## gas-phase reaction Ti(CH2SiMe3)(NMe2)3 → Ti(NMe2)3 + CH2SiMe3
PBE0-D3(BJ) results
Ti-C bond length to the leaving ligand in the reactant: 2.110 Å
total bond order to the leaving ligand (Wiberg-Mayer analysis): 0.74
relaxed bond force constant k_relaxed for the bond that dissociates: 167 N/m
QTAIM charge of the leaving ligand in the reactant: -0.56 e
electronic bond dissociation energy without fragment relaxation: 350 kJ mol⁻¹

## gas-phase reaction Ti(nPr)(NMe2)3 → Ti(NMe2)3 + nPr
PBE0-D3(BJ) results
Ti-C bond length to the leaving ligand in the reactant: 2.118 Å
total bond order to the leaving ligand (Wiberg-Mayer analysis): 0.76
relaxed bond force constant k_relaxed for the bond that dissociates: 168 N/m
QTAIM charge of the leaving ligand in the reactant: -0.53 e
electronic bond dissociation energy without fragment relaxation: 313 kJ mol⁻¹

## gas-phase reaction TiEt(NMe2)3 → Ti(NMe2)3 + Et
PBE0-D3(BJ) results
Ti-C bond length to the leaving ligand in the reactant: 2.112 Å
total bond order to the leaving ligand (Wiberg-Mayer analysis): 0.77
relaxed bond force constant k_relaxed for the bond that dissociates: 172 N/m
QTAIM charge of the leaving ligand in the reactant: -0.53 e
electronic bond dissociation energy without fragment relaxation: 306 kJ mol⁻¹